Simulation summary

C11H13ClN2O in P-1 (+0.5% uniaxial strain along [100]) was studied in HSE06+D3, where its longest distance from O to its first shell of neighbours equals 1.004 Å.